Computed values

When rhombohedral Cr₂Ta₂O₁₁ in R3̄m, #166 is calculated with HSE06 with independent particles, at long wavelengths, the static birefringence Δn (HSE06, IPA) is 0.022 and the independent-particle refractive index n(λ → ∞) from the HSE06 band structure is 2.11. When rhombohedral ZnMnO₃ in R3̄, #148 is calculated with HSE06 with independent particles, at long wavelengths, the static birefringence Δn (HSE06, IPA) is 0.073 and the independent-particle refractive index n(λ → ∞) from the HSE06 band structure is 2.33. When YCuTe2 in P2/m is calculated with HSE06 with independent particles, at long wavelengths, the static birefringence Δn (HSE06, IPA) is 0.038 and the independent-particle refractive index n(λ → ∞) from the HSE06 band structure is 3.07. We ran HSE06 with independent particles, at long wavelengths on Ga3AlSe4 in P63mc and found that its static birefringence Δn (HSE06, IPA) is 0.087 and its independent-particle refractive index n(λ → ∞) from the HSE06 band structure is 2.56.